Computed values

SnSiSeTe in SnS-type monolayer form, Si and Te up, Sn and Se down, whole-cell coherent switching, frozen lattice by r²SCAN+rVV10 (remark: not checked against measurements; the gap closes away from the polar form, so it's sensitive to the k-mesh) => switching barrier Eb 128.49 meV per 4-atom cell